thermal ALD of IrSi on Si-terminated IrSi(011) (axes b < a < c) from Ir(acac)3, then Si2Cl6, then H2, doses: 10 Pa for 2 s then 100 Pa for 10 s then 100 Pa for 10 s, with 5 s purges, acac: acetylacetonate | a mean-field microkinetic model on optB88-vdW//rev-vdW-DF2 (worse than guessing on published processes) (remark: this model missed its lab check; growth from the precursor alone may be false; the model has no sink for the precursor's carbon, so any that stays limits growth; no growth of IrSi, with solid SiO2 favoured; that may be false, as this functional puts deposition too far uphill) | net growth per cycle (GPC) of Ir at 200 °C 0.014 atoms/nm² | net growth per cycle (GPC) of Si at 200 °C 0.013 atoms/nm²
hexagonal MoC (P-6m2, hexagonal), diffusion of interstitial hydrogen, at the energy maximum along the 3D migration pathway, H 1-fold coordinated by C, host C pushed off regular sites | r²SCAN | minimum H-C distance 1.12 angstrom | H–vacancy distance (vacancy on the nearest ideal C site) 0.86 angstrom | site-to-site distance d for the H jump 2.01 angstrom
polar Pca2₁ ZrO2 containing Fe on 18.8% of cation sites together with compensating O-site vacancies on 4.69% of O sites, zero stress, one Zr26Fe6O61 special quasirandom structure (SQS) | HSE (remark: not checked against measurements) | a-axis length 5.257 angstrom | b-axis lattice constant 5.026 angstrom | lattice constant c 5.073 angstrom
a-HfO2 with an OH site density of 6.7 sites/nm², reaction C4H10O3P* + H2 → BuPO3H2 + H* at a full inhibitor layer of butylphosphonic acid (bound by BuPO3H2 + OH* → PC4H10O3* + H2O; 3.3 per nm²), simulation cell cross-section 1.19 nm² | rev-vdW-DF2//r2SCAN+rVV10 (remark: r2SCAN+rVV10 missed its lab check on layers' densities and losses; one patch of a glass that a learned potential made) | transition-state energy relative to the adsorbed state 1.91 eV | apparent barrier (transition state vs. separated reactants) 1.88 eV | E(separated products) − E(separated reactants) 3.45 eV
ScF3 bulk (Pm-3m), etch reaction ScF3(s) + HI(g) → ScF2I(g) + HF(g) | RPBE//r2SCAN+rVV10 (remark: only r2SCAN+rVV10 has a lab check's verdict) | overall energy of reaction per atom etched 2.68 eV
hexagonal Ru3YB2 (P6/mmm, hexagonal), r2SCAN-relaxed structure | r2SCAN+SOC + Boltzmann transport with a constant mean free path (remark: not checked against measurements) | transverse Lorentz-force magnetoresistance Δρ/ρ (mean over three axes, B × MFP = 100 T nm) 1.6 % | transverse Lorentz-force magnetoresistance Δρ/ρ (mean over three axes, B × MFP = 1000 T nm) 38 % | longitudinal Lorentz-force magnetoresistance Δρ/ρ0 (three-axis mean, B × mean free path = 100 T nm) 0.70 % | longitudinal Lorentz-force magnetoresistance Δρ/ρ0 (three-axis mean, B × mean free path = 1000 T nm) 15 %
Si-N cleavage in SiH2(NH2)-NHSiH3 (cluster model of H-rich nitride or polysilazane, etchant: HF2⁻, solvent: water), associative pathway, 3 additional explicit waters, etchant concentration 1 mol/L | DLPNO-CCSD(T)/CBS//B3LYP-D4 plus ωB97M-V/SMD solvation (remark: this method missed its lab check) | relative free energy ΔG of the adduct INT3 at 25 °C with the separated reactants as reference -1.8 kJ/mol | G(product complex) − G(separated reactants) at 25 °C -41.3 kJ/mol
InGaZnO4 (P2/m), W on In's site next to Zn on Ga's site, with its cations ordered, in its lowest form at each charge | HSE (remark: the supercell may bias an open shell's anisotropy; not checked against measurements) | rate of change of formation energy with (001) in-plane biaxial tensile strain at charge 0 15 meV/% | strain derivative of the defect formation energy under uniaxial tension along [100], charge state 0 -4 meV/%
the reaction CH3OH* + Br* → CH3O* + HBr* on Mo(111) | harmonic transition-state theory on RPBE//rev-vdW-DF2 | log10 of the forward reaction rate per site in s⁻¹ at unit coverages and 200 °C -0.9 | log10 of the forward reaction rate per site in s⁻¹ at unit coverages and 300 °C 1.6 | log10 of the forward reaction rate per site in s⁻¹ at unit coverages and 400 °C 3.4 | lg(k_rev/s⁻¹) at 300 °C, site-normalised, unit coverages 13.1
SiH3SiH2 adsorbed on the Ru(10-11) surface | optB88-vdW//rev-vdW-DF2 (remark: the same calculation in rev-vdW-DF2 missed its lab check; some starts fell apart, so it may be short-lived) | formation energy referenced to gas-phase SiH4 and H2 -2.54 eV
[Pb(C3H4N2)(OH)(H2O)2]⁺ in aqueous solution, distorted seesaw, singlet, ligand bound by 1 ring N, protonated at ring N; ligand, in any protonation state: pyrazole | B3LYP-D4/C-PCM with no outer waters | highest normal-mode frequency (harmonic) 3832 1/cm
Rh(001)/P4mm-KNbO3(001)/Rh(001) junction in short circuit, 17 cation planes thick, ending in NbO2, fcc Rh strained to fit the film, abrupt single-domain model | PBEsol with a finer k-mesh on r2SCAN+rVV10 geometries (remark: the same calculation in r2SCAN+rVV10 missed its lab check; sensitive to the k-mesh; carriers spilled into the film in r2SCAN+rVV10, so barriers and fields reflect a pinned band edge, not the interface; includes any change in the interface's bonding) | electron barrier with polarization pointing away from the electrode minus that with it pointing toward the electrode 0.47 eV